Within r²SCAN, orthorhombic yttrium scandium selenide YScSe₃ (001) (Cmcm, #63) is found to have an E_surf of 0.54 J/m².
Within HSE06, with r2SCAN's spin-orbit correction, orthorhombic germanium monosulfide is found to have a calculated bandgap of the photodiode absorber of 1.68 eV.
V3Co (Pm-3n) (gap: HSE06) was studied in Meep, on r2SCAN+rVV10, where its mask-induced best-focus difference between two pitches equals 14.4 nm and its dense-line contrast of the mask equals 91.8 %.
Within PBEsol, MnP-type rhodium monoarsenide is found to have a modulus of elasticity in shear of 69 GPa and a Young's modulus of elasticity of 183 GPa.
Within r2SCAN+rVV10, SmSnBi (Cmcm) is found to have a formation energy per atom of -0.78 eV atom⁻¹.
triclinic RbCdGeAs₂ (P-1, #2) was studied in r2SCAN+rVV10, where its bulk elastic modulus equals 29 GPa.
Within r²SCAN, orthorhombic Y₄SiTe₃ (Cmmm, #65) is found to have a mean imaginary relative permittivity ε″ due to interband transitions in the 800–2500 nm range of 6.1, a mean absorption cross section per unit volume of a small sphere in water at wavelengths from 700 to 1350 nm of 12.3 μm² per μm³ and a mean absorption cross section per unit volume of a small sphere in water at wavelengths from 400 to 700 nm of 15.4 μm² per μm³.
tetragonal silver zinc indium telluride AgZn₂InTe₄ (I-42m, #121) (temperature: 300, mass of: In, mass: 27.0) was studied in Boltzmann equation in r2SCAN, with In's mass set to 27, where its orientation-averaged phonon thermal conductivity at 300 K from the Boltzmann transport equation using r²SCAN and a modified mass for one element equals 3.73 W m⁻¹ K⁻¹, its largest eigenvalue of κ_lat (r2SCAN, phonon BTE, T = 300 K, one element's mass altered) equals 3.83 W m⁻¹ K⁻¹, its r2SCAN BTE phonon thermal conductivity κph in the direction of poorest heat conduction at 300 K, with one element assigned a different mass equals 3.52 W m⁻¹ K⁻¹, its κL,max/κL,min at 300 K (r²SCAN, BTE, mass of one element modified) equals 1.09, its r2SCAN BTE isotope-pure κph at T = 300 K, averaged over directions, with one element assigned a different mass equals 3.77 W m⁻¹ K⁻¹ and its mean relative phonon linewidth at 300 K (BTE, r2SCAN, one element's mass changed) equals 1.53 %.
cubic lithium vanadium sulfide Li₃VS₄ (P-43m, #215) was studied in Boltzmann equation in r2SCAN, where its off-diagonal share of the lattice thermal conductivity at 300 K from r2SCAN Boltzmann transport equals 6.43 %, its κph anisotropy ratio (max/min, 300 K, r2SCAN-BTE) equals 1.00, its r2SCAN BTE phonon thermal conductivity κph in the direction of poorest heat conduction at 300 K equals 2.59 W m⁻¹ K⁻¹, its average phonon linewidth-to-frequency ratio at 300 K from the Boltzmann transport equation with r2SCAN equals 4.27 %, its Tr(κL)/3 at 300 K from DFT (r2SCAN) and the Boltzmann transport equation equals 2.59 W m⁻¹ K⁻¹ and its isotropically averaged lattice contribution to the thermal conductivity for a crystallite size of 20 nm at 300 K (DFT, r2SCAN) equals 1.24 W m⁻¹ K⁻¹.
Within r²SCAN, tetragonal intermetallic MgAg₅Al₂ (I4/mmm, #139) is found to have a volume of 16.8 Å³/atom.
Within PBEsol, Pr2Rh2Cu (Cmce) (remark: 4f levels left out) is found to have a calculated electronic band gap of 0.00 eV.
Within r²SCAN, monoclinic calcium phosphide Ca₅P₈ (C2/m, #12) is found to have a net magnetic moment μ of 0.00 μB/atom.